Calculated properties

HSE06 predicts that a C vacancy with added 3 H near the interface of nitrided SiO2 on the polar faces of 4H-SiC (interface 1, nitrided SiO2 against the Si face ((0001)) of 4H-SiC, 3.8 Å into the 4H-SiC) (remark: one site in one model) has an integrated spin density in charge state -1 of 0.00 μB.
HSE06 predicts that O_i near the interfaces of ZrO2 with a SiO2 interlayer on Si(001) (2.4 Å into the amorphous SiO2 from interface 3, the second interface of SiO2 with ZrO2, bonded to 2 Si at charge 0, bonded to 2 Si at charge -2) (remark: one site in one model; the defect moves or rebonds away from this site) has an integrated spin density in charge state -1 of 1 μB, a shortest bond length of the O atom, to Si, charge state -1 of 1.588 Å, an intrinsic atomic orbital charge, O atom, q = -1 of -0.93 e and a Hirshfeld spin moment of the O atom carrying the most spin, charge state -1 of 0.51 μB.